Simulation summary

Crystal, Symmetry, System, Method, Remark, "r_min(Au–P), charge state q = +1 [Å]", off-center displacement of Au (charge state +1) [Å], "r_min(Au–P), charge state q = 0 [Å]", off-center displacement of Au (charge state 0) [Å], "r_min(Au–P), charge state q = -1 [Å]", off-center displacement of Au (charge state -1) [Å]
Al3 Ga1 P4, "P-43m, cubic", "Al-site Au, alloy with an ordered atomic arrangement", DD-RSH-CAM, -, 2.45, 0.01, 2.41, 0.12, 2.43, 0.02
Al1 In1 P2, "P-4m2, tetragonal", Al-site Au, DD-RSH-CAM, this charge state isn't settled, 2.39, 0.18, 2.43, 0.03, 2.45, 0.04